Crystal; Symmetry; Method; Result
Nb₃P₄Ta; Pmmm; GGA-PBEsol; density of states within about 0.2 eV of the Fermi level 0.689 states/eV per atom
RePt2Ni; P4/mmm; PET-OMat-S (machine-learned potential); "shear modulus (Hill average) 77.86 GPa; Young's modulus (Hill average) 213.9 GPa; elastic constant C11 333.9 GPa; elastic constant C12 266.5 GPa; elastic constant C13 239.7 GPa; elastic constant C33 379.5 GPa"